compound	symmetry	case	functional	remark	result
wurtzite gallium mononitride	P63mc	vacancy–vacancy defect pair (V_N–V_Ga), charge -2, atom: N with 3 Ga at 1.85 to 1.86 Å, 2.1 Å from the defect	r2SCAN	the vacancy's electrons may be shared out unevenly	Bader charge of N (ground state) -1.58 e; change in the Bader charge of N (from the perfect crystal) 0.03 e
clean tungsten (110) surface	-	reaction WCl5 → WCl4* + Cl* at a full inhibitor layer of bis(dimethylamino)dimethylsilane (bound by SiMe2(NMe2)2 → SiC4H12N* + C2H6N*; 1.3 per nm²), less one molecule per cell,, 10 Pa gas pressure, 1.48 nm² cell	transition-state theory on r2SCAN+rVV10	not checked against measurements; from a constrained structure, not a true saddle; with estimated vibrations	log10 of the reaction probability per collision (400 °C) 0.0
the gas-phase reaction MoOF4 + Si(NH2)(OSiH3)3 → MoO(NH2)F3 + SiF(OSiH3)3	-	second reactant: a molecular model of an amino group on oxide; surface modeled: silicon oxynitride	ωB97M-V//ωB97X-D3(BJ)	-	Eckart tunneling factor at the highest transition state (100 °C) 1; Eckart tunneling factor at the highest transition state (200 °C) 1; Eckart tunneling factor at the highest transition state (300 °C) 1; Eckart tunneling factor at the highest transition state (400 °C) 1
diamond cubic elemental silicon	Fd-3m	Si–Sn defect pair (Si_i–Sn_Si), charge state +2, C_2v symmetry	r2SCAN	-	mean distance from Si to 4 Si neighbours (for the defect's Si, 64-site cell, one k-point) 2.468 Å; net spin moment 0 μB